Simulation summary

At the ωB97M-V/SMD//B3LYP-D4 level, Cd(OH)(H₂O)₂-TeH in water (prior to attack on the bond marked by the dash) (remark: a structure keeps a stray imaginary mode) shows a Cd-Te WBO (bond to leaving group) of 0.50, an IAO partial charge of the central Cd of 1.39 e, an intrinsic atomic orbital (IAO) charge of the departing tellurium of -0.61 e, a highest occupied molecular orbital (HOMO) energy of -8.084 eV and an E(LUMO) (may correspond to a diffuse state) of 0.487 eV.